First-principles data

According to DFT-PBEsol, RuCo3Si4 (space group R3) has a formation energy from the elements of -0.68 eV per atom. According to DFT (r2SCAN), In3P2As (space group Pmn21) has a formation energy from the elements of -0.37 eV per atom. According to DFT-PBEsol, TiZrPb2O6 (space group P21/c) has a formation energy from the elements of -2.43 eV per atom. At the DFT (r2SCAN) level, In5AlP2As4 (space group Pm) (remark: doubtful: it includes the strain energy of another functional's geometry) shows a formation energy from the elements of -0.41 eV per atom. According to DFT-PBEsol, β-Zr2N2S has a formation energy from the elements of -1.87 eV per atom. At the revPBE level, MgPbSe2 (space group P3m1) shows a formation energy from the elements of -0.78 eV per atom. At the optB88-vdW level, Cs4AlNbBr12 (space group R-3m) shows a formation energy from the elements of -1.76 eV per atom. At the DFT-PBE level, InScN2 (space group Pm) (remark: doubtful: it includes the strain energy of another functional's geometry) shows a formation energy from the elements of -0.77 eV per atom. According to PET-OMat-S (machine-learned potential), Bi2Mg2Ca (space group P-3m1) has a formation energy from the elements of -0.51 eV per atom. According to optB88-vdW, SnNbS3Se (space group P3m1) (remark: doubtful: it includes the strain energy of another functional's geometry) has a formation energy from the elements of -0.58 eV per atom. According to revPBE, Ta3Mo3C4Si2 (space group P-3m1) (remark: doubtful: it includes the strain energy of another functional's geometry) has a formation energy from the elements of -0.32 eV per atom. At the AM05 level, SnSrN2 (space group P4/nmm) shows a formation energy from the elements of -0.44 eV per atom. At the DFT-PBE level, PrY (space group R-3m) (remark: not the ground state) shows a formation energy from the elements of -0.01 eV per atom. At the DFT (r2SCAN) level, PtSSe (space group Cm) (chemically ordered, Cm) (remark: doubtful: it includes the strain energy of another functional's geometry) shows a formation energy from the elements of -0.42 eV per atom. According to DFT (LDA), RbLi3O2 (space group P-3m1) (remark: doubtful: it includes the strain energy of another functional's geometry) has a formation energy from the elements of -1.45 eV per atom. According to DFT-PBE, AlGa2As3 (space group P3m1) has a formation energy from the elements of -0.39 eV per atom. According to DFT-PBE, SnNiV4 (space group P4/mcc) has a formation energy from the elements of 0.20 eV per atom. At the BLYP level, GaLiSe2 (space group Ibam) (remark: doubtful: it includes the strain energy of another functional's geometry) shows a formation energy from the elements of -0.84 eV per atom. According to revTPSS, GaBAsSb (space group R3m) (remark: doubtful: it includes the strain energy of another functional's geometry) has a formation energy from the elements of 0.22 eV per atom. At the DFT-PBE level, Cd2Mg2S3Te (space group P3m1) shows a formation energy from the elements of -0.93 eV per atom. According to DFT-PBEsol, TaNbO5 (space group Pm) (remark: doubtful: it includes the strain energy of another functional's geometry) has a formation energy from the elements of -2.78 eV per atom. According to DFT-PBE, V2NbHfO8 (space group C2/m) (FM state) has a formation energy from the elements of -2.70 eV per atom. At the r2SCAN+rVV10 level, GeSi7 (space group R3) (remark: doubtful: it includes the strain energy of another functional's geometry) shows a formation energy from the elements of 0.18 eV per atom. According to DFT-PBEsol, beta-Ge3N4 (space group P63/m) (initial structure: P63/m) has a formation energy from the elements of -0.14 eV per atom. When Ge3N4 (phase not stated) is measured, the formation enthalpy is -65.3 kJ/mol (298 K).